an Au3Er3Sb4(4 1 1) slab (space group #220) was studied in r2SCAN+rVV10 (remark: perhaps lowered by a distortion), where its surface energy equals 1.22 J/m2. Within r²SCAN, the (100) surface of Sc12Ni6In (space group Im-3) is found to have a surface energy of 1.40 J/m2. The (02-27) surface of Ra3Lu4O9 (space group R-3) was studied in r²SCAN, where its surface energy equals 1.03 J/m2. a GeNd5Se4(0 0 1) slab (space group #87) was studied in r²SCAN, where its surface energy equals 0.61 J/m2.